Simulation summary

YBiO₄ (space group I4₁/amd) by HSE06@PBE (remark: doubtful) -> calculated width of the largest electronic gap close to E_F 2.532 eV
ScInGa₂O₆ (space group R3) by PBEsol -> atomic volume 10.9 Å³/atom